First-principles data

At the r2SCAN+D3(BJ) level, a sheet of Ga1 In1 S1 Se1 (R3m) (2-layer) (remark: doubtful) shows an ionization potential of 6.44 eV.
At the r2SCAN meta-GGA level, a neutral Si vacancy in SnSiO4 (Cmmm) (24-atom cell) shows a net μ_spin per cell of 4 μB and a maximum spin magnetic moment on a single atom of 0.532 μB.
According to GGA-PBEsol, the N2 Nb1 Ta1(11-20) surface (P-6m2) (7.4 Å thick film) has a WF of 4.10 eV.
According to PET-OMAD-S (machine-learned potential), the Nb1 Si6 V2(001) surface (C222) (19.4 Å thick film) has an E_surf of 2.18 J/m².
At the DFT-LDA level, a neutral Si vacancy (site 5 of 5) in Ge3Si5 (P3m1) (32-atom cell, Si-rich) shows a formation energy of 2.56 eV.
According to HSE06+D3(BJ), the (010) surface of TlAlPAs (Pm) (18.7 Å film) has a calculated electronic band gap of 1.16 eV.
At the PBE+D3(BJ) level, Mo3 Se1 Te7 W1 (Pm) shows an average layer spacing d_avg of 13.23 angstrom.
According to GGA-PBEsol, the (111) surface of alpha-AuTi3 (Pm-3m) (9.3 Å film) has a mean nearest-neighbour distance of 2.805 angstrom, a distance between the top and bottom atomic planes of the slab of 6.934 angstrom and a shortest interatomic contact of 2.802 angstrom.
According to PBE0, Cl incorporated on the O sublattice (Cl_O) (next to 2 Ti) in BTO (Amm2) (dopant: Cl, 8.33%) (remark: doubtful) has a net μ_spin per cell of 0.500 μB and a maximum spin magnetic moment on a single atom of 0.171 μB.
At the r2SCAN meta-GGA level, a neutral Si monovacancy (V_Si) (site 1 of 2) in Ge1 O8 Si3 (Cmmm) (24-atom supercell) shows a net μ_spin per cell of 3.97 μB and a maximum spin magnetic moment on a single atom of 0.495 μB.
At the GGA-PBEsol level, the (11-20) surface of WSiC2 (P63mc) (4.6 Å film) shows a WF of 4.74 eV.
At the PET-OMAD-S (machine-learned potential) level, the Bi1 Pd1(10-10) surface (P6_3/mmc) (11.2 Å thick film) shows an E_surf of 0.67 J/m².
According to PBE+D3(BJ), Pb substituting for Ga in Ag2Ga2TeSe3 (Fmm2) (1 in 8) (remark: doubtful: it includes the strain energy of another functional's geometry) has an energy of substitution of 1.03 eV.
At the r2SCAN meta-GGA level, Ga1 Na1 Se2 (I4/mcm) shows a calculated largest gap near EF of 2.086 eV and a calculated energy gap between occupied and unoccupied states of 2.086 eV.
According to GGA-PBEsol, a (100) film of Co4 Pd3 (approx. thickness: 10 Å, orientation: {211} (parent cubic basis), substitution: Pt for outermost Pd) has a near-Fermi-level density of states (DOS, window half-width ≈ 0.2 eV) of 1.092 states/eV per atom, a spin polarisation near the Fermi level of -67.05 % and a maximum spin magnetic moment on a single atom of 1.947 μB.
According to DFT-LDA, a sheet of MgI2O6 (P3) (1 layer) has a calculated electronic band gap of 2.78 eV.